Ni2Ag3Cu2 (C2/m) by TM -> D(E) averaged from about 0.2 eV below to about 0.2 eV above E_F 0.506 states/eV per atom
AlIrLu (P-62m), -3.6% biaxial strain parallel to (0001), zero out-of-plane strain by DFT (LDA) -> D(E) averaged from about 0.2 eV below to about 0.2 eV above E_F 0.665 states/eV per atom
Zn3Co2Fe (Cmmm) by BEEF-vdW -> D(E) averaged from about 0.2 eV below to about 0.2 eV above E_F 0.999 states/eV per atom, DOS spin polarization near E_F -73.38 %, maximum local spin moment 2.466 μ_B
TlFe2S2 (I4/mmm) by DFT-HSE06 -> D(E) averaged from about 0.2 eV below to about 0.2 eV above E_F 0.192 states/eV per atom
Al4Pd5Mg (P4/mmm), biaxial ε_∥ = -3%, (100) plane by rev-vdW-DF2 -> D(E) averaged from about 0.2 eV below to about 0.2 eV above E_F 0.343 states/eV per atom
Co2RuTa (I4/mmm), +1.6% biaxial strain parallel to (001), zero out-of-plane strain by LDA (VWN) -> D(E) averaged from about 0.2 eV below to about 0.2 eV above E_F 0.943 states/eV per atom, average Fermi velocity 2.711 10⁵ m/s
Ti5Ni3 (P4/mmm), +2.4% biaxial strain in the (001) plane, other dimensions held by DFT-PBEsol -> D(E) averaged from about 0.2 eV below to about 0.2 eV above E_F 1.143 states/eV per atom, strain energy 13.95 meV per atom, average in-plane normal stress (+ tensile, − compressive) 7.097 GPa
Rh2Al2WNb (Imm2), constrained to the NbWRu2Rh2 lattice by HSEsol -> D(E) averaged from about 0.2 eV below to about 0.2 eV above E_F 0.652 states/eV per atom
Bi2Cd (P-3m1) by DFT-r2SCAN -> D(E) averaged from about 0.2 eV below to about 0.2 eV above E_F 0.452 states/eV per atom, average Fermi velocity 7.510 10⁵ m/s
Ga6K (Pm-3m) by DFT-PBEsol -> D(E) averaged from about 0.2 eV below to about 0.2 eV above E_F 0.397 states/eV per atom
CuZn2Gd2 (C2/m) by DFT-HSE06 -> D(E) averaged from about 0.2 eV below to about 0.2 eV above E_F 0.606 states/eV per atom, DOS spin polarization near E_F 1.04 %, maximum local spin moment 7.301 μ_B
Y4Si5Ge (C2/m), uniaxial strain ∥ [001]: -0.5% by DFT-PBEsol -> D(E) averaged from about 0.2 eV below to about 0.2 eV above E_F 0.263 states/eV per atom, strain energy 0.221 meV per atom, uniaxial stress (tension positive) -0.717 GPa
BaPdBi2 (Cmcm) by r2SCAN+SOC -> D(E) averaged from about 0.2 eV below to about 0.2 eV above E_F 0.332 states/eV per atom
CrCa2O4 (I4/mmm) by DFT-PBEsol -> D(E) averaged from about 0.2 eV below to about 0.2 eV above E_F 0.330 states/eV per atom, DOS spin polarization near E_F 86.08 %, maximum local spin moment 1.641 μ_B
A15 PdV3 (Pm-3n), +2.25% shear deformation between [001] and [110] by DFT-PBEsol -> D(E) averaged from about 0.2 eV below to about 0.2 eV above E_F 1.598 states/eV per atom, strain energy 1.344 meV per atom, τ 1.492 GPa
CuAg3Se2 (R32) by rVV10+SOC -> D(E) averaged from about 0.2 eV below to about 0.2 eV above E_F 0.053 states/eV per atom
ScNiBi2 (P4/nmm), on the lattice of GdNiBi2 by DFT-r2SCAN -> D(E) averaged from about 0.2 eV below to about 0.2 eV above E_F 0.595 states/eV per atom
CoPdSr2Si2 (P-4m2) by DFT-r2SCAN -> D(E) averaged from about 0.2 eV below to about 0.2 eV above E_F 0.528 states/eV per atom, DOS spin polarization near E_F 7.17 %, maximum local spin moment 1.038 μ_B
MnP-type palladium monogermanide, -3.6% biaxial strain parallel to (001), zero out-of-plane strain by BEEF-vdW -> D(E) averaged from about 0.2 eV below to about 0.2 eV above E_F 0.277 states/eV per atom, strain energy 37.09 meV per atom, average in-plane normal stress (+ tensile, − compressive) -10.42 GPa
CrTi4N4 (I4/m), +3.6% biaxial strain parallel to (001), zero out-of-plane strain by DFT-PBEsol -> D(E) averaged from about 0.2 eV below to about 0.2 eV above E_F 0.517 states/eV per atom, DOS spin polarization near E_F -24.55 %, maximum local spin moment 1.471 μ_B, strain energy 41.82 meV per atom, average in-plane normal stress (+ tensile, − compressive) 15.10 GPa
Hf2TaRu (P4/mmm) by DFT-r2SCAN -> D(E) averaged from about 0.2 eV below to about 0.2 eV above E_F 0.833 states/eV per atom, average Fermi velocity 4.388 10⁵ m/s, shear modulus (VRH average) 82.96 GPa, VRH Young's modulus 214.3 GPa, elastic modulus C11 312.5 GPa, elastic modulus C12 101.4 GPa
ScLaCd6 (P4/mmm), biaxial ε_∥ = +1.6%, (001) plane by DFT-r2SCAN -> D(E) averaged from about 0.2 eV below to about 0.2 eV above E_F 0.389 states/eV per atom, strain energy 1.490 meV per atom, average in-plane normal stress (+ tensile, − compressive) 0.795 GPa
TaMoCo5Ni (P4/mmm) by MGGAC -> D(E) averaged from about 0.2 eV below to about 0.2 eV above E_F 0.410 states/eV per atom, DOS spin polarization near E_F -17.46 %, maximum local spin moment 0.805 μ_B
AlNiSc2O6 (R3) by mBEEF -> D(E) averaged from about 0.2 eV below to about 0.2 eV above E_F 0.407 states/eV per atom, DOS spin polarization near E_F 100 %, maximum local spin moment 0.995 μ_B
Ti3NbCu2 (P4/mmm) by DFT-PBEsol -> D(E) averaged from about 0.2 eV below to about 0.2 eV above E_F 1.473 states/eV per atom, elastic modulus C11 147.8 GPa, elastic modulus C12 152.2 GPa, elastic modulus C13 129.4 GPa, elastic modulus C33 134.1 GPa, elastic modulus C44 61.26 GPa
SnHgCu2S2Te2 (C2) by DFT-PBEsol -> D(E) averaged from about 0.2 eV below to about 0.2 eV above E_F 0.054 states/eV per atom
Sb2InSn (P4/mmm), -3% biaxial strain parallel to (001), zero out-of-plane strain by DFT-r2SCAN (remark: doubtful: the k-mesh, or the interpolation on it, may be too coarse) -> D(E) averaged from about 0.2 eV below to about 0.2 eV above E_F 0.439 states/eV per atom, average Fermi velocity 9.766 10⁵ m/s
CuCo3Cr2 (P4/mmm) by DFT-PBEsol -> D(E) averaged from about 0.2 eV below to about 0.2 eV above E_F 1.197 states/eV per atom, DOS spin polarization near E_F -14.94 %
Mn2UGe2 (I4/mmm) by PBEsol+SOC (remark: doubtful: the average over energy may be far from the value at the Fermi level itself, and can even change the other way) -> D(E) averaged from about 0.2 eV below to about 0.2 eV above E_F 1.703 states/eV per atom
PdLaSi2 (Cmcm), biaxial ε_∥ = +2.25%, (001) plane by DFT-HSE06 (remark: doubtful: the k-mesh, or the interpolation on it, may be too coarse) -> D(E) averaged from about 0.2 eV below to about 0.2 eV above E_F 0.348 states/eV per atom
InSc2CSn (P4/mmm) by AM05 -> D(E) averaged from about 0.2 eV below to about 0.2 eV above E_F 0.414 states/eV per atom
C15 Cr2Nb (Fd-3m), under 3 GPa pressure by DFT-r2SCAN -> D(E) averaged from about 0.2 eV below to about 0.2 eV above E_F 1.009 states/eV per atom